In$_2$Sr [#141] / BLYP / volume: 35 Å³ per atom
VFeCoAl [F-43m] / DFT (PBEsol) (remark: without LO-TO splitting) / highest zone-center phonon: 375 cm⁻¹